Computed values

| Compound | System | Method | Remark | Result |
|---|---|---|---|---|
| amorphous SiO2 with 4.1 OH per nm² | reaction O-[C3H9Si]* + Si2Cl6 → O-Si(SiCl3)Cl2* + [C3H9Si]Cl at a full inhibitor layer of (dimethylamino)trimethylsilane (bound by SiMe3(NMe2) + H* → SiC3H9* + C2H7N; 2.8 per nm²), 1.45 nm² cell | optB88-vdW//r2SCAN+rVV10 | not checked against measurements; an unconfirmed saddle; one patch of a glass that a learned potential made; the slab has a lower form | saddle-point energy relative to the isolated reactants 1.35 eV; activation barrier relative to the adsorbed state 2.08 eV |
| clean Ru(0001) surface | reaction HfCp(OMe)3 → C8H13HfO3* + H* (by C-H scission; HfCp(OMe)3 = (cyclopentadienyl)trimethoxohafnium) at a full inhibitor layer of (dimethylamino)trimethylsilane (bound by SiMe3(NMe2) → SiC5H14N* + ½ H2; 1.9 per nm²), less one molecule per cell,, surface cell area 1.57 nm² | r2SCAN+rVV10 | not checked against measurements; an unconfirmed saddle | saddle-point energy relative to the isolated reactants -1.94 eV; activation barrier relative to the adsorbed state 0.50 eV; inhibitor-induced shift in transition-state energy (inhibited minus uninhibited surface, each at its best site) 0.54 eV |
| amorphous Si3N4, surface groups: 4.3 NH2/nm² + 4.3 NH/nm² | reaction NH2* + aniline → NHPh* + NH3, surface cell area 1.16 nm² | HSE06-D3(BJ)//r2SCAN+rVV10 | r2SCAN+rVV10 missed its lab check on barriers; its edge-sharing tetrahedra may be unusually reactive; one patch of a glass that a learned potential made; the slab has a lower form | saddle-point energy relative to the isolated reactants 0.85 eV |
| clean W(110) surface | reaction Hf(NMe2)4 → C8H23HfN4* + H* (by C-H scission; Hf(NMe2)4 = tetrakis(dimethylamido)hafnium) at a full inhibitor layer of trimethoxy(propyl)silane (bound by Si(nPr)(OMe)3 → SiC5H13O2* + CH2O* + ½ H2; 2.0 per nm²), surface cell area 1.48 nm² | r2SCAN+rVV10 | not checked against measurements; an unconfirmed saddle; the inhibitors move aside, over an unknown barrier | saddle-point energy relative to the isolated reactants 0.51 eV; activation barrier relative to the adsorbed state 1.41 eV; inhibitor-induced shift in transition-state energy (inhibited minus uninhibited surface, each at its best site) 4.13 eV |
| OH-terminated amorphous HfO2 (6.7 OH nm⁻²) | reaction Hf(NMe2)4 → HfC8H24N4(H)* (in which the surface's O-H bond parts, with what it took from the surface in brackets; Hf(NMe2)4 = tetrakis(dimethylamido)hafnium) at a full inhibitor layer of ethanol (bound by EtOH + OH* → C2H5O* + H2O; 5.9 per nm²), surface cell area 1.19 nm² | HSE06-D3(BJ)//r2SCAN+rVV10 | not checked against measurements; one patch of a glass that a learned potential made | saddle-point energy relative to the isolated reactants 1.61 eV; activation barrier relative to the adsorbed state 2.53 eV; inhibitor-induced shift in transition-state energy (inhibited minus uninhibited surface, each at its best site) 4.09 eV |